Calculated properties

| Crystal | Case | Method | Remark | d<sub>min</sub>(F_molecule–Ru_surface) [Å] | net Bader charge on the adsorbed molecule [e] |
|---|---|---|---|---|---|
| (0001) surface of ruthenium with all fcc hollow sites occupied by hydrogen atoms | MoF6 adsorbed, 1.01 nm² cell | r2SCAN+rVV10 | a structure isn't fully relaxed | 3.19 | -0.38 |